Relaxed structures from a DFT study of an ordered monolayer of the alcohol C10H5F17O (R-OH → RO* + ½ H2, R = 1H,1H,2H,2H-perfluorodecyl) on bare Au(111)

They can include metastable forms, forms that only their symmetry keeps from distorting, and reference structures, such as a clean host or a free molecule. Many lattices were held, and may come from another functional. Learned potentials proposed many of the starting structures, and made any amorphous part.

A slab (16 Au, 10 C, 17 F, 4 H and 1 O atoms), relaxed in rev-vdW-DF2 with the first 8 atoms held:
48
Lattice="5.7987 0 0 2.8994 5.0219 0 0 0 42" pbc="T T F"
Au 2.899 1.674 1
Au 5.799 1.674 1
Au 4.349 4.185 1
Au 7.248 4.185 1
Au 1.45 0.837 3.367
Au 4.349 0.837 3.367
Au 2.899 3.348 3.367
Au 5.799 3.348 3.367
Au 2.891 0.033 5.714
Au 5.811 0.036 5.714
Au 7.25 2.544 5.74
Au 4.349 2.507 5.785
Au 4.345 4.288 8.082
Au 7.257 4.336 8.068
Au 2.939 1.789 8.184
Au 5.769 1.817 8.19
O 1.483 1.943 9.917
H 3.998 4.982 10.518
H 3.526 0.382 10.883
C 1.423 0.944 10.929
C 2.791 0.79 11.602
H 6.466 1.265 11.67
H 3.148 1.772 11.949
F 5.191 3.613 12.382
F 7.79 3.979 12.778
C 5.596 4.877 12.79
C 6.941 4.713 13.574
F 1.736 0.318 13.665
F 4.58 0.937 13.736
F 6.255 2.805 14.809
F 3.208 3.055 15.006
C 6.828 4.031 14.983
C 2.386 3.851 15.754
F 6.013 4.803 15.76
F 0.056 0.058 15.898
F 1.709 1.957 17.036
C 2.239 3.203 17.183
F 4.448 2.296 17.265
F 7.182 3.969 17.923
C 3.586 3.076 17.984
F 4.129 4.319 18.131
F 2.936 1.189 19.307
C 3.44 2.45 19.414
F 5.688 1.592 19.574
C 4.774 2.343 20.229
F 2.584 3.212 20.157
F 5.297 3.563 20.472
F 4.498 1.748 21.412

A slab (16 Au, 10 C, 17 F, 4 H and 1 O atoms), relaxed in rev-vdW-DF2 with the first 8 atoms held:
48
Lattice="5.7987 0 0 2.8994 5.0219 0 0 0 42" pbc="T T F"
Au 2.899 1.674 1
Au 5.799 1.674 1
Au 4.349 4.185 1
Au 7.248 4.185 1
Au 1.45 0.837 3.367
Au 4.349 0.837 3.367
Au 2.899 3.348 3.367
Au 5.799 3.348 3.367
Au 0.016 0.018 5.727
Au 2.893 0.009 5.714
Au 7.248 2.518 5.719
Au 4.353 2.509 5.769
Au 2.962 1.739 8.096
Au 4.352 4.203 8.125
Au 7.264 4.237 8.063
Au 5.757 1.763 8.157
O 1.536 1.142 9.757
H 3.68 0.449 10.984
C 1.805 1.532 11.102
H 2.187 2.571 11.134
C 2.837 0.558 11.69
H 0.869 1.492 11.685
H 5.276 4.589 11.834
F 4.204 2.168 12.777
C 3.39 1.065 13.005
F 8.219 4.715 12.985
C 4.234 0 13.778
F 2.364 1.486 13.822
F 6.364 3.899 13.899
F 5.522 1.528 15.061
C 4.742 0.419 15.202
F 3.759 4.019 15.219
F 3.65 0.733 15.96
C 2.664 4.342 15.97
F 1.876 3.24 16.11
F 1.069 0.847 17.261
C 3.156 4.784 17.4
F 5.045 3.324 17.457
F 4.963 0.113 18.142
C 3.945 3.677 18.188
F 3.14 2.586 18.338
F 2.368 0.156 19.502
C 4.431 4.109 19.614
F 6.305 2.598 19.74
C 5.203 3.003 20.41
F 3.351 4.463 20.372
F 4.415 1.934 20.651
F 5.592 3.529 21.594

A slab (16 Au, 10 C, 17 F, 4 H and 1 O atoms), relaxed in rev-vdW-DF2 with the first 8 atoms held:
48
Lattice="-2.8994 5.0219 0 -4.3491 -2.5109 0 0 0 42" pbc="T T F"
Au -4.349 -0.837 1
Au -1.45 -0.837 1
Au -5.799 1.674 1
Au -2.899 1.674 1
Au -2.899 -1.674 3.367
Au -4.349 0.837 3.367
Au -1.45 0.837 3.367
Au -2.899 3.348 3.367
Au -2.915 -0.008 5.727
Au -4.364 2.492 5.732
Au -2.897 5.018 5.738
Au -1.448 2.508 5.818
Au -4.409 4.144 8.022
Au -4.451 -0.858 8.191
Au -5.876 1.558 8.204
Au -2.998 1.607 8.152
O -6.377 2.974 9.897
H -1.012 -0.117 10.649
C -4.318 -2.443 10.982
H -2.464 2.948 11.002
H -4.331 -1.606 11.705
C -2.313 3.829 11.652
H -5.583 1.443 11.834
F -4.374 3.503 12.801
F -2.967 1.227 12.997
C -3 3.598 12.983
F -5.511 -0.209 13.715
C -2.53 2.308 13.728
F -2.776 4.677 13.808
C -3.025 2.171 15.213
F -4.386 2.289 15.211
F -3.193 -0.216 15.268
F -1.272 0.717 15.879
C -2.628 0.832 15.934
F -2.486 3.2 15.929
C -3.061 0.761 17.448
F -3.458 -1.595 17.54
F -4.406 0.977 17.527
F -4.308 4.144 18.005
F -2.409 1.747 18.128
C -2.74 -0.61 18.151
C -3.071 -0.645 19.683
F -6.411 2.007 19.825
F -4.393 -0.355 19.861
F -2.317 0.287 20.334
F -4.386 2.691 20.342
C -5.699 3.005 20.388
F -6.071 3.119 21.684

A slab (20 Au, 10 C, 17 F, 4 H and 1 O atoms), relaxed in rev-vdW-DF2 with the first 10 atoms held:
52
Lattice="-1.4497 7.5328 0 -4.3491 -2.5109 0 0 0 42" pbc="T T F"
Au -4.349 -0.837 1
Au -1.45 -0.837 1
Au -2.899 1.674 1
Au -4.349 4.185 1
Au -1.45 4.185 1
Au -2.899 -1.674 3.367
Au -4.349 0.837 3.367
Au -1.45 0.837 3.367
Au -2.899 3.348 3.367
Au -1.45 5.859 3.367
Au -2.881 0.001 5.74
Au -5.774 5.017 5.733
Au -2.874 5 5.74
Au -4.326 2.483 5.755
Au -1.42 2.514 5.784
Au -4.284 -1.018 8.128
Au -2.752 1.72 8.115
Au -2.908 6.673 8.125
Au -4.339 4.113 8.165
Au -1.547 4.277 8.202
O -4.272 0.771 9.604
H -3.33 -1.372 10.801
H -2.104 -0.081 10.925
C -4.162 0.609 11.022
C -3.076 -0.43 11.318
H -0.786 2.783 11.423
H -3.916 1.583 11.483
F -3.695 4.568 12.37
F -2.117 6.117 12.567
C -2.924 -0.723 12.793
C -3.317 5.688 13.075
F -4.135 -1.125 13.323
F -2.537 0.414 13.469
F -2.35 3.06 14.175
F -5.187 2.159 14.388
C -3.136 5.286 14.579
C -2.031 4.201 14.856
F -4.335 4.809 15.022
F -2.809 6.405 15.289
F -4.071 0.338 15.955
F -1.448 1.492 16.26
C -1.867 3.838 16.379
C -0.87 2.659 16.666
F -3.086 3.477 16.873
F -1.424 4.944 17.046
F -3.167 -1.648 17.747
C -4.831 0.022 18.182
F -0.757 0.163 18.515
F -3.921 0.993 18.482
C -4.196 -1.353 18.572
F -1.587 2.71 18.963
F -3.729 -1.271 19.838

A slab (20 Au, 10 C, 17 F, 4 H and 1 O atoms), relaxed in rev-vdW-DF2 with the first 10 atoms held:
52
Lattice="-1.4497 7.5328 0 -4.3491 -2.5109 0 0 0 42" pbc="T T F"
Au -4.349 -0.837 1
Au -1.45 -0.837 1
Au -2.899 1.674 1
Au -4.349 4.185 1
Au -1.45 4.185 1
Au -2.899 -1.674 3.367
Au -4.349 0.837 3.367
Au -1.45 0.837 3.367
Au -2.899 3.348 3.367
Au -1.45 5.859 3.367
Au -2.872 0.022 5.728
Au -5.774 5.018 5.698
Au -4.322 2.504 5.776
Au -1.453 2.524 5.793
Au -2.849 5.022 5.762
Au -4.299 -0.84 8.059
Au -4.318 4.28 8.111
Au -1.422 -0.766 8.16
Au -2.8 1.727 8.216
Au -1.476 4.311 8.214
O -4.287 1.806 9.946
H -0.542 2.35 10.363
H -2.342 0.255 10.783
C -4.461 0.737 10.867
F -4.906 5.524 11.23
C -3.142 0.334 11.542
H -0.848 3.575 11.625
C -3.297 -1.026 12.196
H -2.834 1.078 12.293
F -2.415 6.101 12.322
F -3.605 3.732 12.805
F -4.444 -1.045 12.972
C -3.545 6.091 13.101
C -3.637 4.683 13.79
F -1.976 -0.482 14.067
F -1.305 4.299 14.132
F -4.824 4.597 14.458
F -2.935 2.022 14.72
C -2.487 4.368 14.82
F -0.449 2.199 15.643
C -2.681 3.024 15.612
F -2.418 5.375 15.735
F -3.755 3.171 16.438
C -1.448 2.591 16.484
F -2.345 0.397 16.804
F -1.023 3.659 17.22
F -3.977 -2.239 17.319
C -1.745 1.419 17.481
C -0.49 0.82 18.2
F -2.585 1.868 18.458
F -4.198 -0.741 18.916
F -0.913 -0.149 19.045

A slab (20 Au, 10 C, 17 F, 4 H and 1 O atoms), relaxed in rev-vdW-DF2 with the first 10 atoms held:
52
Lattice="-1.4497 7.5328 0 -4.3491 -2.5109 0 0 0 42" pbc="T T F"
Au -4.349 -0.837 1
Au -1.45 -0.837 1
Au -2.899 1.674 1
Au -4.349 4.185 1
Au -1.45 4.185 1
Au -2.899 -1.674 3.367
Au -4.349 0.837 3.367
Au -1.45 0.837 3.367
Au -2.899 3.348 3.367
Au -1.45 5.859 3.367
Au -2.873 0.018 5.728
Au -5.774 5.016 5.699
Au -4.322 2.502 5.773
Au -1.452 2.521 5.794
Au -2.849 5.019 5.76
Au -4.298 -0.842 8.066
Au -4.319 4.277 8.107
Au -1.421 -0.771 8.158
Au -2.8 1.725 8.212
Au -1.472 4.305 8.215
O -4.259 1.814 9.947
H -0.513 2.362 10.381
H -2.313 0.246 10.779
C -4.427 0.751 10.876
F -4.896 5.536 11.269
C -3.104 0.346 11.545
H -0.806 3.595 11.639
C -3.271 -1.002 12.22
H -2.782 1.099 12.281
F -2.39 6.114 12.348
F -3.576 3.756 12.83
F -4.414 -0.995 13.002
C -3.521 6.113 13.126
C -3.626 4.706 13.815
F -1.948 -0.458 14.089
F -1.301 4.329 14.2
F -4.824 4.621 14.462
F -2.936 2.042 14.74
C -2.496 4.389 14.865
C -2.701 3.039 15.643
F -0.475 2.201 15.701
F -2.45 5.391 15.787
C -1.479 2.605 16.531
F -3.79 3.178 16.452
F -2.411 0.426 16.859
F -1.056 3.675 17.265
F -4.054 -2.262 17.378
C -1.796 1.443 17.533
C -0.551 0.827 18.255
F -2.629 1.909 18.506
F -4.235 -0.738 18.956
F -0.991 -0.121 19.115

A slab (24 Au, 10 C, 17 F, 4 H and 1 O atoms), relaxed in rev-vdW-DF2 with the first 12 atoms held:
56
Lattice="-4.3491 7.5328 0 -4.3491 -2.5109 0 0 0 42" pbc="T T F"
Au -4.349 -0.837 1
Au -1.45 -0.837 1
Au -5.799 1.674 1
Au -2.899 1.674 1
Au -7.248 4.185 1
Au -4.349 4.185 1
Au -2.899 -1.674 3.367
Au -4.349 0.837 3.367
Au -1.45 0.837 3.367
Au -5.799 3.348 3.367
Au -2.899 3.348 3.367
Au -4.349 5.859 3.367
Au -5.788 0.021 5.748
Au -2.903 -0.019 5.72
Au -4.351 7.525 5.742
Au -7.236 2.523 5.798
Au -4.344 2.519 5.76
Au -5.798 5.018 5.766
Au -2.858 1.6 8.088
Au -4.232 4.248 8.118
Au -4.329 -0.863 8.211
Au -1.463 -0.835 8.182
Au -5.757 1.516 8.165
Au -7.327 4.271 8.16
O -5.562 3.269 9.681
H -3.342 2.178 10.427
H -4.615 1.045 10.961
C -5.169 3.139 11.052
C -4.139 2.015 11.181
H -4.753 4.1 11.402
F -1.472 0.971 11.673
H -6.065 2.906 11.657
F -3.131 -0.4 12.228
C -3.462 1.934 12.527
C -2.457 0.734 12.603
F -2.745 3.098 12.773
F -4.129 7.024 13.14
F -4.389 1.81 13.535
F -5.795 5.662 13.678
C -1.79 0.474 13.996
C -5.129 6.798 14.043
F -1.122 1.607 14.362
F -6.87 2.97 14.634
F -2.784 0.229 14.897
F -4.232 4.199 15.24
C -3.523 5.323 15.549
C -4.48 6.567 15.462
F -8.11 5.17 15.788
F -5.282 1.387 16.191
F -5.479 6.4 16.375
F -2.655 2.709 16.871
C -7.217 2.596 16.959
C -6.299 1.333 17.075
F -6.449 3.681 17.268
F -3.848 4.975 17.899
F -5.783 1.301 18.325

A slab (24 Au, 10 C, 17 F, 4 H and 1 O atoms), relaxed in rev-vdW-DF2 with the first 12 atoms held:
56
Lattice="-4.3491 7.5328 0 -4.3491 -2.5109 0 0 0 42" pbc="T T F"
Au -4.349 -0.837 1
Au -1.45 -0.837 1
Au -5.799 1.674 1
Au -2.899 1.674 1
Au -7.248 4.185 1
Au -4.349 4.185 1
Au -2.899 -1.674 3.367
Au -4.349 0.837 3.367
Au -1.45 0.837 3.367
Au -5.799 3.348 3.367
Au -2.899 3.348 3.367
Au -4.349 5.859 3.367
Au -5.801 0.006 5.75
Au -2.916 -0.007 5.726
Au -8.693 5.018 5.746
Au -7.231 2.523 5.78
Au -4.341 2.516 5.764
Au -5.792 5.021 5.767
Au -1.498 -0.817 8.141
Au -5.761 1.524 8.137
Au -7.368 4.285 8.149
Au -4.223 4.251 8.11
Au -4.364 -0.847 8.224
Au -2.897 1.619 8.165
O -5.741 3.342 9.612
C -5.744 3.138 11.029
H -7.807 3.807 10.982
H -5.773 2.053 11.234
F -6.276 6.034 11.168
H -4.804 3.528 11.46
C -6.964 3.79 11.695
F -4.618 -1.68 11.946
C -6.696 5.197 12.187
F -3.334 0.614 12.355
H -7.281 3.2 12.569
C -3.599 -1.694 12.865
F -5.67 5.174 13.12
C -3.446 -0.234 13.422
F -5.781 0.263 13.574
F -8.294 5.001 13.891
F -4.207 2.584 13.95
F -2.309 -0.162 14.172
C -4.638 0.255 14.329
F -6.667 2.55 14.874
C -4.449 1.687 14.953
F -4.783 -0.62 15.362
F -3.371 1.645 15.786
C -5.689 2.212 15.769
F -4.808 4.43 15.918
F -7.518 4.577 16.484
F -6.156 1.221 16.581
C -5.39 3.454 16.675
C -6.636 4.089 17.38
F -4.533 3.08 17.669
F -7.258 3.181 18.164
F -6.201 5.108 18.156

A slab (24 Au, 10 C, 17 F, 4 H and 1 O atoms), relaxed in rev-vdW-DF2 with the first 12 atoms held:
56
Lattice="5.7987 5.0219 0 -2.8994 5.0219 0 0 0 42" pbc="T T F"
Au 0 1.674 1
Au -1.45 4.185 1
Au 1.45 4.185 1
Au 4.349 4.185 1
Au 0 6.696 1
Au 2.899 6.696 1
Au 0 3.348 3.367
Au 2.899 3.348 3.367
Au -1.45 5.859 3.367
Au 1.45 5.859 3.367
Au 4.349 5.859 3.367
Au 2.899 8.37 3.367
Au 2.85 5.011 5.718
Au 5.747 5.011 5.749
Au 1.395 7.522 5.745
Au 1.391 2.484 5.758
Au -0.061 5.021 5.762
Au 4.302 7.524 5.771
Au -1.556 4.053 8.123
Au 1.388 4.17 8.096
Au 0.039 6.761 8.136
Au -0.147 1.675 8.154
Au 4.273 4.19 8.164
Au 2.812 6.628 8.19
O -1.532 5.744 9.665
H -0.091 4.095 10.933
C -1.739 5.494 11.053
H -2.635 4.858 11.176
F 1.034 6.537 11.189
H 0.966 1.43 11.57
C -0.536 4.776 11.679
F 2.203 4.06 11.977
C 0.525 5.727 12.192
F 3.854 5.943 12.257
H -0.863 4.167 12.539
C 1.729 5.001 12.852
F -0.023 6.561 13.148
C 2.943 5.916 13.281
F 2.518 7.193 13.496
F 0.161 0.431 13.972
F 1.244 4.35 13.958
F -0.785 2.363 14.529
F 3.816 4.064 14.508
C 3.659 5.416 14.587
C 5.073 6.053 14.823
F 1.7 2.205 15.688
F 2.862 5.721 15.654
F -0.892 5.036 15.928
C -0.191 0.869 16.292
C -1.546 6.128 16.42
F 5.33 4.627 16.727
F -0.842 1.764 17.091
C -1.035 6.362 17.879
F 0.317 6.366 17.866
F 1.437 2.527 18.359
F -1.462 5.373 18.696
